Computed values

crystal, symmetry, case, method, r2SCAN mean-field band gap underlying one-shot GW [eV]
chalcopyrite InLiTe2, -, -, derived from DFT (r2SCAN), 1.94
Ba3Ga4O9, P-1, -, derived from DFT (r2SCAN), 3.62
ScBi3O6, No. 148, start: r²SCAN, derived from DFT (r2SCAN), 2.36
HgCs2SiTe4, No. 121, -, derived from DFT (r2SCAN), 1.21